Computed values

crystal  space group  case  method  remark  E_vac − E_VBM [eV]  lab value
InAlP2  Cm  (010) surface, 10.0 Å film  GGA-PBEsol  -  5.48  -
K4ZnP2 (11-20)  R-3m, No. 166  film thickness 14.2 Å  HSE  -  3.05  -
InAlAs2  P3m1  (11-20) surface, 4.1 Å film  MS2  -  5.68  -
monoclinic Li2ZrO3 (010)  C2/c, No. 15  film thickness 13.6 Å  r²SCAN  -  5.61  -
BN  P-6m2, No. 187  sheet, 2-layer  DFT-LDA  doubtful  6.14  -
ordered In0.75Al0.25P (11-20)  P3m1, No. 156  film thickness 8.1 Å  HSE06@PBE  -  5.89  -
ordered Sn0.75Ge0.25Se2  P2/m, No. 10  sheet, layer number N = 1  PBE+D3(BJ)  -  5.81  -
RbNaF2  P4/mmm  (110) surface, 7.9 Å film  GGA-PBEsol  -  5.56  -
CsI  -  (110) film, around 10 angstroms thick, outermost cesium swapped out for potassium  GGA-PBE  -  5.20  -
BiTeCl  P63mc  sheet, 1 layer  PBE+D3(BJ)  doubtful  6.81  -
Sc2InGaN4 (010)  P21/m, No. 11  film thickness 6.3 Å  GGA-PBEsol  -  4.23  -
HfZrO4  I41/a  (110) surface, 3.6 Å film  GGA-PBE  -  6.21  -
Al3P2As (010)  Imm2, No. 44  film thickness 17.6 Å  GGA-PBE  -  5.47  -
Ruddlesden–Popper LiLaTiO4 (100)  -  film thickness 5.6 Å  r²SCAN  -  4.75  -
ordered SnSe0.5S1.5  -  neutral sulfur-on-tin antisite (next to 4 S and 2 Se) in a sheet, 36 atoms/cell  HSE06@PBE  -  7.02  -
2H delafossite CuInO2 (11-20)  -  film thickness 8.4 Å  PBEsol+D3  -  4.63  -
Sb2SSeTe  Pm, No. 6  sheet, 3-layer  PBE+D3  doubtful  4.51  -
Cd3SSe2 (10-10)  P-3m1, No. 164  film thickness 3.4 Å  optB88-vdW  -  4.78  -
InAl2NP2 (11-20)  P3m1, No. 156  film thickness 3.7 Å  HSEsol  -  6.28  -
Mg2SnBr6  C2/m, No. 12  sheet, layer number N = 1  revPBE+D3(BJ)  -  6.25  -
cubic AlN (110)  F-43m, No. 216  film thickness 9.3 Å  GGA-PBEsol  -  5.68  AlN (P63mc): ionisation energy 9.5 eV (air-exposed epitaxial film, unchanged after sputter and anneal, synchrotron ARUPS)
LiBiSeTe  Pmn21  (100) surface, 6.7 Å film  rev-vdW-DF2  -  5.06  -
Ga2AlP2As (11-20)  P3m1, No. 156  film thickness 7.8 Å  PBE+D3  -  5.26  -
CsKTe3 (110)  Cmc21, No. 36  film thickness 20.8 Å  PW91  -  4.17  -